DFT results

When tetragonal InHfSe [P4/nmm] is calculated with MACE-MPA-0 (machine-learned potential), the G$_{H}$ is 26.31 GPa, the aggregate Young's modulus Y (VRH) is 71.75 GPa, the C$_{11}$ is 102.5 GPa, the C$_{12}$ is 98.60 GPa, the C$_{13}$ is 49.98 GPa and the C$_{33}$ is 192.2 GPa. When tetragonal CuAl$_{2}$W [P4/mmm] (in the WPt$_{2}$Cu lattice) is calculated with DFT-r2SCAN, the mean nearest-neighbour distance is 2.653 angstrom and the avg. NN distance at the Al site (12 neighbors) is 2.735 angstrom. We ran CHGNet 0.3.0 (machine-learned potential) on orthorhombic RuTi$_{5}$ [Cmmm] (uniaxially strained by +2% along [100]) (remark: doubtful: it relaxed to a cell whose proportions differ from the given one's by over 8%) and found that its average volume per atom is 16.5 A^3/atom. When Al2CS [P-4m2] (at 4.5 GPa) is calculated with DFT-r2SCAN, the length of lattice vector a is 3.402 angstrom, the c is 5.065 angstrom, the calculated density is 2.777 g/cm³, the mean nearest-neighbour distance is 2.043 angstrom, the minimum distance from C to its nearest neighbors is 1.952 angstrom and the maximum distance from C to its first-shell neighbors is 1.952 angstrom. When La2Mn2O3Te2 [I4/mmm] (-1.6% biaxial strain in the (100) plane) is calculated with DFT-HSE06 (remark: doubtful: the result may have an error that comes from the set-up or the analysis), the max. atomic spin moment m$_{s}$ is 4.245 Bohr magnetons. When orthorhombic MoSnGe$_{2}$ [Pmc2$_{1}$] is calculated with DFT-HSE06, the E$_{f}$ is 0.34 eV/atom. We ran HSE06+D3(BJ) on trigonal BeSe [P$\bar{3}$m1] (in the BeS lattice) and found that its theoretical energy gap is 3.28 eV. Measurements on unstrained BeSe (F-43m) find a band gap of 4.2 eV. We ran PBEsol+D3 on cubic Cs$_{3}$SO$_{4}$H [P$\bar{4}$3m] and found that its E$_{f}$ is -1.70 eV/atom. We ran DFT-HSE06 on TiHfGa6 [P4/mmm] (remark: doubtful) and found that its near-Fermi-level density of states (DOS, window half-width ≈ 0.2 eV) is 0.401 states/eV per atom. When rhombohedral AlScN$_{2}$ [R3m] ((0001)-plane biaxial strain: +3%) is calculated with DFT (LDA), the strain energy per atom is 21.04 meV/atom and the average in-plane normal stress (+ tensile, − compressive) is 9.325 GPa. We ran DFT-PBEsol on CsCl-type IrAl and found that its average volume per atom is 13.4 A^3/atom. When ZnTa3B8 [P6/mmm] is calculated with PET-OMat-S (machine-learned potential), the frequency of the lowest Γ-point optical mode (negative values denote imaginary frequencies) is -54.61 cm⁻¹. When tetragonal Al$_{2}$PdSe$_{4}$ [I$\bar{4}$2m] is calculated with DFT-PBEsol, the frequency of the lowest Γ-point optical mode (negative values denote imaginary frequencies) is 60.10 cm⁻¹. When orthorhombic Ga$_{2}$In$_{2}$P$_{3}$Sb [Cmm2] is calculated with DFT-r2SCAN, the length of lattice vector a is 8.207 angstrom, the b lattice parameter is 8.273 angstrom, the c is 5.884 angstrom, the calculated density is 4.853 g/cm³ and the mean nearest-neighbour distance is 2.475 angstrom. We ran DFT-r2SCAN on orthorhombic PtSrO$_{3}$ [Cmcm] (remark: without LO-TO splitting) and found that its maximum zone-center phonon frequency (no LO-TO splitting) is 635 cm⁻¹. When tetragonal Zn$_{2}$Au$_{3}$Mo [P4/mmm] (in the MoRh$_{3}$Zn$_{2}$ lattice) is calculated with DFT-HSE06, the theoretical energy gap is 0.00 eV.